Crystal & Symmetry & Case & Method & Remark & ΔE$_{f}$ [eV] \\
\hline
MgLu$_{2}$TiO$_{6}$ & #14 & neutral Li at an interstitial site (Li$_\text{i}$), relative to the pure elements, supercell of 40 atoms & GGA-PBEsol & - & 1.23 \\
TaRu2RhAl2 & P4mm & neutral Ru vacancy (site 4 of 4), 48-atom cell, from the pure elements & GGA-PBEsol & doubtful & 1.46 \\
FeAl$_{2}$B$_{2}$ & #127 & neutral B-on-Fe antisite (B$_\text{Fe}$), relative to the pure elements, supercell of 40 atoms & GGA-PBEsol & - & 3.15 \\
CaMg$_{2}$Al$_{2}$N$_{4}$ & #8 & neutral Ca-on-Mg antisite (Ca$_\text{Mg}$) (4-fold site), relative to the pure elements, supercell of 27 atoms & DFT-LDA & doubtful: it includes the strain energy of another functional's geometry & 0.40 \\
Mg$_{3}$AlB$_{8}$ & #191 & neutral H at an interstitial site (H$_\text{i}$), relative to the pure elements, supercell of 48 atoms & PET-MAD-S 1.6 (machine-learned potential) & - & 0.89 \\
Zn$_{13}$Al$_{2}$ & #166 & neutral Al-on-Zn antisite (Al$_\text{Zn}$) (9-fold site), supercell of 30 atoms, under zinc-rich conditions & vdW-DF2 & doubtful: it includes the strain energy of another functional's geometry & -0.72 \\
CaZrTi$_{2}$O$_{7}$ & #5 & neutral O self-interstitial (O$_\text{i}$), relative to the pure elements, supercell of 33 atoms & DFT-LDA & doubtful: it includes the strain energy of another functional's geometry & 0.22 \\
K$_{3}$BiO$_{4}$ & #2 & neutral O self-interstitial (O$_\text{i}$), relative to the pure elements, supercell of 32 atoms & SevenNet-l3i5 (machine-learned potential) & - & 0.47 \\
NaAuSe$_{2}$ & #14 & neutral O at an interstitial site (O$_\text{i}$), relative to the pure elements, supercell of 32 atoms & SevenNet-l3i5+D3(BJ) (machine-learned potential) & - & -0.70 \\
6H-Ba$_{3}$SrTa$_{2}$O$_{9}$ & - & neutral Sr-on-Ta antisite (Sr$_\text{Ta}$), relative to the pure elements, supercell of 30 atoms & GGA-PBEsol & doubtful: the cell, or its vacuum, may be too small for this result & 9.49 \\
Ta3Nb2TiC6 & P-1 & neutral Ti-on-Ta antisite (site 2 of 2), 24-atom cell, from the pure elements & DFT-LDA & doubtful: it includes the strain energy of another functional's geometry & -0.49 \\
Nb$_{3}$V$_{2}$C$_{2}$N$_{3}$ & #156 & neutral vanadium monovacancy (v$_\text{V}$) (next to 3 C and 3 N), relative to the pure elements, supercell of 40 atoms & HSE & doubtful: it includes the strain energy of another functional's geometry & 4.44 \\
V$_{2}$CoAl & #139 & neutral vanadium monovacancy (v$_\text{V}$) (next to 5 Al, 4 Co and 5 V), relative to the pure elements, supercell of 32 atoms & r²SCAN & doubtful: it includes the strain energy of another functional's geometry & 2.98 \\
SrPtWO$_{6}$ & #149 & neutral F at an interstitial site (F$_\text{i}$), relative to the pure elements, supercell of 27 atoms & WC & - & -1.23 \\
Mg$_{4}$TiSiO$_{8}$ & #12 & neutral Mg monovacancy (V$_\text{Mg}$) (6-fold site), relative to the pure elements, supercell of 28 atoms & SevenNet-0 (machine-learned potential) & - & 7.83 \\
Al$_{2}$Se$_{5}$ & #12 & neutral Al monovacancy (V$_\text{Al}$), supercell of 42 atoms, under selenium-rich conditions & optB88-vdW & doubtful: it includes the strain energy of another functional's geometry & 1.92 \\
Nb$_{5}$BGe$_{3}$ & #193 & neutral Ge monovacancy (V$_\text{Ge}$), relative to the pure elements, supercell of 36 atoms & AM05 & doubtful: it includes the strain energy of another functional's geometry & 3.54 \\
MgAcReO$_{6}$ & #149 & neutral Re self-interstitial (Re$_\text{i}$), relative to the pure elements, supercell of 27 atoms & GGA-PBEsol & - & 1.76 \\
Y5Zr3N8 & R-3m & neutral N vacancy (next to 3 Y and 3 Zr), 32-atom cell, from the pure elements & r²SCAN & - & 4.34 \\
La$_{2}$Ni$_{2}$GeSi & #187 & neutral Ni monovacancy (V$_\text{Ni}$) (next to 3 Ge), relative to the pure elements, supercell of 24 atoms & HSE & doubtful: it includes the strain energy of another functional's geometry & 0.88 \\
RuRh2Ga3 & P-3m1 & neutral Ru vacancy, 36-atom cell, from the pure elements & SOGGA11 & doubtful: it includes the strain energy of another functional's geometry & 0.07 \\
TaNi & #123 & neutral Ta-on-Ni antisite (Ta$_\text{Ni}$), supercell of 32 atoms, under nickel-rich conditions & GGA-PBEsol & - & 1.94 \\
MnPt9Sn2 & P4/mmm & neutral Sn vacancy, 24-atom cell, from the pure elements & PET-OMat-S (machine-learned potential) & - & 2.38 \\
Zr2Ta4C5Si & Pm & neutral C vacancy (site 1 of 5), 24-atom cell, from the pure elements & GGA-PBEsol & - & 0.49 \\